CuInSiO4 (Imma), Bi substituting for Si, 1 in 6 / optB88-vdW (remark: doubtful: it includes the strain energy of another functional's geometry) / substitution energy: 3.99 eV
Ruddlesden–Popper Ba3Sn2O7, substitutional vanadium impurity at the tin site, substitution level 1/4 / r2SCAN+rVV10 (remark: doubtful: it includes the strain energy of another functional's geometry) / substitution energy: -2.24 eV